Simulation summary

| formula | case | functional | remark | result |
|---|---|---|---|---|
| clean (110) facet of Mo | reaction ZnEt2 → C4H9Zn* + H* (by C-H scission; ZnEt2 = diethylzinc) at a full inhibitor layer of butanethiol (bound by BuSH → C4H9S* + ½ H2; 5.9 per nm²), lateral cell area: 1.54 nm² | r²SCAN+rVV10 | the inhibitors move aside, over an unknown barrier | reacting C···H separation at the transition state 1.49 Å; reacting H···Mo separation at the transition state 1.85 Å; reacting C···Mo separation at the transition state 2.16 Å |
| clean (0001) facet of Ru | reaction Ru(EtCp)2 → C14H17Ru* + H* (by C-H scission; Ru(EtCp)2 = bis(ethylcyclopentadienyl)ruthenium) at a full inhibitor layer of butyltrihydroxysilane (bound by Si(nBu)(OH)3 → SiC4H11O3* + ½ H2; 5.1 per nm²), lateral cell area: 1.57 nm² | optB88-vdW//r²SCAN+rVV10 | not checked against measurements; from a constrained structure, not a true saddle | apparent activation energy relative to the separated reactants 4.46 eV; E_TS − E_IS, with the adsorbed state as initial state (IS) 5.34 eV; transition-state energy difference between the inhibited and uninhibited surfaces (inhibited − uninhibited, each at its best site) 6.14 eV |
| a-HfO2 slab with 6.7 surface OH per nm² | reaction O-[C8H11O2Si]* + HfCp(NMe2)3 → O-Hf(C5H5)(NMe2)2* + [C8H11O2Si]NMe2* (HfCp(NMe2)3 = (cyclopentadienyl)tris(dimethylamido)hafnium) at a full inhibitor layer of trimethoxy(phenyl)silane (bound by SiPh(OMe)3 + H* → SiC8H11O2* + CH4O; 2.5 per nm²), less one molecule per cell,, 10 Pa gas pressure, 1.19 nm² cell | transition-state theory on HSE06-D3(BJ)//r²SCAN+rVV10 | not checked against measurements; an unconfirmed saddle; one patch of a glass that a learned potential made; other bonds change too; the reference layer relaxed to a lower form; with estimated vibrations | log10 of the forward rate constant from the adsorbed state (s⁻¹) at 250 °C -11.6 |
| a-SiO2 slab with 4.1 surface OH per nm² | reaction Co(CO)3(NO) → Co(CO)2(NO)* + CO, lateral cell area: 1.45 nm² | rev-vdW-DF2//r²SCAN+rVV10 | r2SCAN+rVV10 missed its lab check on barriers; one patch of a glass that a learned potential made; the slab has a lower form | E_TS − E_IS, with the adsorbed state as initial state (IS) 1.50 eV; apparent activation energy relative to the separated reactants 0.92 eV |